Simulation summary

With r²SCAN, we obtain for BaTeO2(SO4) (P21) a calculated lowest direct bandgap of 3.37 eV.
With r²SCAN, we obtain for monoclinic SrRuO3(O2) (P21/m) a calculated lowest direct bandgap of 0.41 eV.
Calculations on trigonal Ba2La4Al3Ti2WO18 (P-3) with HSE yield a calculated lowest direct bandgap of 1.27 eV, a mass density of 6.91 g/cm³ and an E_compound − E_competing phases of 96 meV atom⁻¹.
With r2SCAN+U, we obtain for orthorhombic BaPbGa2O5 (Imma) (ISPIN = 1) a calculated lowest direct bandgap of 2.90 eV.
With HSE, we obtain for ScAlO3 perovskite (Pnma) a calculated lowest direct bandgap of 4.66 eV.
With HSE, we obtain for rhombohedral KNaBa2S3 (R3m) a calculated lowest direct bandgap of 3.69 eV.
Calculations on CsGa3Te8Cl12 (Pm) with HSE yield a calculated lowest direct bandgap of 1.35 eV and a calculated band gap in the presence of spin-orbit coupling of 1.25 eV.
With r²SCAN, we obtain for RaSnWO6 (P312) a calculated lowest direct bandgap of 2.83 eV.
Calculations on Zn2MoO5 (P21/c) with r²SCAN yield a calculated lowest direct bandgap of 2.91 eV.
Calculations on tetragonal Bi2TcO5 (P4/ncc) with HSE yield a calculated lowest direct bandgap of 1.88 eV.
With HSE, we obtain for monoclinic BaB3C2N (C2) a calculated lowest direct bandgap of 0.96 eV.
With r2SCAN+rVV10, we obtain for BiGaO3 (Pm) a calculated lowest direct bandgap of 3.23 eV.
With r2SCAN+U, we obtain for cubic Fe3IrO6 (Ia-3) a calculated lowest direct bandgap of 1.05 eV.
Calculations on orthorhombic MgBeH4 (Pnma) with HSEsol yield a calculated lowest direct bandgap of 5.23 eV, a mass density of 1.20 g/cm³ and an E_compound − E_competing phases of 0 meV atom⁻¹.
Calculations on monoclinic CsFeO2 (Cc) with HSE yield a calculated lowest direct bandgap of 4.86 eV, a mass density of 4.94 g/cm³ and an E_compound − E_competing phases of -117 meV atom⁻¹.
With HSE, we obtain for BaC2 (Cmce) a calculated lowest direct bandgap of 3.52 eV.
Calculations on trigonal Bi2SnO6 (P312) with HSE yield a calculated lowest direct bandgap of 2.34 eV.
With HSE, we obtain for monoclinic PbCdO2(OH)2 (P21/c) a calculated lowest direct bandgap of 1.54 eV and a calculated band gap in the presence of spin-orbit coupling of 1.56 eV.
With HSE, we obtain for GeTc2O6 (P42/mnm) a calculated lowest direct bandgap of 2.49 eV, a mass density of 6.47 g/cm³ and an E_compound − E_competing phases of 9 meV atom⁻¹.
With HSE, we obtain for monoclinic Zn2BeSe3 (Cc) a calculated lowest direct bandgap of 3.23 eV and a calculated band gap in the presence of spin-orbit coupling of 3.09 eV.
Calculations on monoclinic Re(NH3)2O(OH)2·2H2O (P21/c) with HSE yield a calculated lowest direct bandgap of 2.05 eV.
With HSE, we obtain for SrCaS2 (R-3m) a calculated lowest direct bandgap of 4.11 eV.
Calculations on tetragonal ZrTa2O6 (P42/mnm) with HSE yield a calculated lowest direct bandgap of 0.89 eV, a mass density of 8.39 g/cm³ and an E_compound − E_competing phases of 109 meV atom⁻¹.
Calculations on monoclinic Cu(OH)Br (P21/c) with HSE06+D3 yield a calculated lowest direct bandgap of 2.53 eV and a mass density of 4.87 g/cm³.
With HSE, we obtain for monoclinic Sr3IrO5 (C2/c) a calculated lowest direct bandgap of 1.43 eV and a mass density of 6.72 g/cm³.
With r2SCAN+rVV10, we obtain for In2V2Te5 (P63/mmc) a calculated lowest direct bandgap of 0.94 eV.
Calculations on bridgmanite (MgSiO3) with HSE yield a calculated lowest direct bandgap of 8.04 eV. Experimentally, MgSiO3 (enstatite, Pbca) has a band gap of 8.8 eV (300 K, normal-incidence specular reflectance).
With r2SCAN+U+rVV10, we obtain for orthorhombic Ta2VO7 (Pnna) a calculated lowest direct bandgap of 0.89 eV.
Calculations on cubic Mg3As2 (Ia-3) with r2SCANh yield a calculated lowest direct bandgap of 2.28 eV, a calculated band gap in the presence of spin-orbit coupling of 2.19 eV, a mass density of 3.14 g/cm³ and an E_compound − E_competing phases of -243 meV atom⁻¹. Experiment gives Mg3As2 (Ia-3) a band gap of 2.6 eV (cubic) and a density of 3.165 g/cm³ (D5_3).
Calculations on rhombohedral LaMoN3 (R3c) with r²SCAN yield a calculated lowest direct bandgap of 1.75 eV.
With r2SCANh, we obtain for RbNaLaTaO5 (P4/nmm) a calculated lowest direct bandgap of 5.06 eV, a calculated band gap in the presence of spin-orbit coupling of 4.99 eV, a mass density of 5.98 g/cm³ and an E_compound − E_competing phases of -44 meV atom⁻¹.
Calculations on monoclinic AgAsO3 (C2/c) with HSE yield a calculated lowest direct bandgap of 2.51 eV and a calculated band gap in the presence of spin-orbit coupling of 2.27 eV.